PdIr3Co12 in P-6m2
functional: PBEsol
DOS within ~0.4 eV of E_F: 1.090 states/eV per atom
near-E_F spin polarization: -24.61 %
largest local spin magnetic moment μ_spin: 1.725 Bohr magnetons
mixing energy relative to IrCo3 and PdCo3 in the P-6m2 structure: 12.24 meV per atom

Zr4CAs4 in I4/mmm, (100) surface, 9.3 Å film
functional: PBE
remark: doubtful: it includes the strain energy of another functional's geometry
surface energy per unit area: 0.51 J m⁻²

ordered Sc0.75In0.25N in Cmmm
functional: LDA
a-axis length: 6.289 Å
unit-cell edge length b: 8.988 Å
c-axis lattice parameter: 3.172 Å

Rh in Fm-3m, neutral Rh interstitial, 27-atom cell, from the pure elements
functional: LAK
remark: doubtful: it includes the strain energy of another functional's geometry
defect formation enthalpy ΔH_f: 10.12 eV

CoAg in P-6m2, (11-20)-oriented surface, 9.3 Å thick layer
functional: PBE
remark: doubtful: it includes the strain energy of another functional's geometry
surface energy per unit area: 1.11 J m⁻²

In2GaAl2N5 in Imm2
functional: LDA
remark: doubtful: it includes the strain energy of another functional's geometry
ΔE_f: -1.03 eV per atom

ReP3 in Pnma, (001) surface, 7.8 Å film
functional: PBE
E_vac − E_F: 4.77 eV

delta-Al3Ni2, (0001)-oriented surface, 4.9 Å thick layer
functional: PBEsol
E_vac − E_F: 4.42 eV

Ga2AlP3 in P3m1, (11-20)-oriented surface, 5.7 Å thick layer
functional: LDA
computed minimum direct band gap: 0.526 eV

Bi2Pd in I4/mmm, (100) surface, 6.7 Å film
functional: PBEsol
remark: doubtful: it includes the strain energy of another functional's geometry
surface energy per unit area: 0.66 J m⁻²

Cd4SSeTe2 in R3m, (11-20) surface, 6.6 Å film
functional: HSE06
computed band-gap energy: 2.31 eV

AlB2-type HfB2 in P6/mmm, (11-20)-oriented surface, 9.4 Å thick layer
functional: PBEsol
DOS within ~0.2 eV of E_F: 0.473 states/eV per atom

hcp Al in P63/mmc, (10-10) surface, 7.4 Å film
functional: PBE
remark: doubtful: it includes the strain energy of another functional's geometry
surface energy per unit area: 0.80 J m⁻²
experimental value: Al (Fm-3m): mean surface energy = 1.14 J/m² (at 23-32% of melting temperature, possibly oxidized surface, void annealing)

rocksalt AgCl in Fm-3m, (001)-oriented surface, 21.8 Å thick layer
functional: r2SCAN
remark: doubtful: it includes the strain energy of another functional's geometry
surface energy per unit area: 0.19 J m⁻²

InGaAlN3 in P3m1, (11-20)-oriented surface, 9.8 Å thick layer
functional: PBEsol
E_vac − E_VBM: 5.38 eV

MgCd2Zn3O6 in C2
functional: PBE+D3(BJ)
ΔE_f: -1.53 eV per atom